Computed values

optB88-vdW gives Sc₂MoC₂ in C2/c (remark: doubtful: it includes the strain energy of another functional's geometry) a heat of formation of -0.61 eV per atom.

DFT-LDA predicts that SrGa4O7 in C2/c (remark: doubtful: it includes the strain energy of another functional's geometry) has a heat of formation of -2.37 eV per atom.